Within r²SCAN, In on Zr's site in monoclinic ZrO2 (P21/c) is found to have a Bader charge of the In atom in charge state -1 of 2.03 e.
An O atom (bonded to H and C, and to Zn of the surface; donating an H bond to O) of intact adsorbed acetic acid on hydroxylated wurtzite ZnO(0001), with 5.6 bridging OH per nm² (coverage 0.92 per nm²) was studied in r²SCAN on r²SCAN+rVV10 geometries (remark: the slab has an unscreened polarization field; at best metastable, as a reacted form is lower; a bond of the surface opens), where its Bader atomic charge q(O) in the electronic ground state equals -1.21 e, its final-state partial charge on O from Bader analysis, including the charge of the core hole equals -0.77 e and its extra electrons in the adsorbate's Bader volumes with the core hole relative to the ground state (overestimate of charge transfer) equals 0.30.